r2SCAN meta-GGA predicts that Ta at the Σ5 (210)[001] symmetric tilt grain boundary in fcc Ir (substituting for Ir 1.8 Å from the boundary plane, one solute atom per 0.83 nm²) (remark: this method missed its lab check) has a segregation energy from substitutional solution in bulk iridium (negative when the solute is bound) of -0.06 eV.
r2SCAN meta-GGA predicts that Cu at the coincidence interface of Ir(111) with Ti-terminated TiN(111) (substituting on the most open Ir site, one solute atom per 1.02 nm², matched at 16:13 surface cells, rotated by 13.9°, TiN strained by 0.8% and 0.8%) (remark: not checked against measurements; an idealized interface, with no sites tried inside the TiN) has a segregation energy from substitutional solution in bulk iridium (negative when the solute is bound) of 0.08 eV.